Computed values

[r²SCAN+rVV10] NpCsSeS in #164: shortest Np–S distance = 2.86 Å, shortest Np–Se distance = 2.94 Å, shortest Cs–S distance = 3.51 Å
[DFT-r2SCAN] Lu2PbF8 in #12: shortest Lu–F distance = 2.20 Å, shortest Pb–F distance = 2.58 Å
[DFT-r2SCAN] Cd2Au4La in #139: shortest Cd–Cd bond length = 2.80 Å, shortest Au–Au bond length = 2.81 Å, shortest La–Au distance = 3.12 Å
[DFT-r2SCAN] PuThNa2F8 in #119: shortest Th–F distance = 2.35 Å, shortest Na–F distance = 2.46 Å, shortest Pu–F distance = 2.48 Å
[DFT-r2SCAN] Au2IrSc3 in #123: shortest Sc–Ir distance = 2.81 Å, shortest Sc–Au distance = 2.91 Å
[r²SCAN+rVV10] CdMg2Br6 in #162: shortest Mg–Br distance = 2.68 Å, shortest Cd–Br distance = 2.77 Å
[DFT-r2SCAN] Ga4CuPdMg2 in #38: shortest Cu–Ga distance = 2.50 Å, shortest Pd–Ga distance = 2.56 Å, shortest Mg–Cu distance = 2.66 Å, shortest Mg–Pd distance = 2.68 Å
[DFT-r2SCAN] Sc6Ni2Ga in Immm: shortest Ni–Ni bond length = 2.33 Å, shortest Sc–Ni distance = 2.53 Å, shortest Sc–Ga distance = 2.80 Å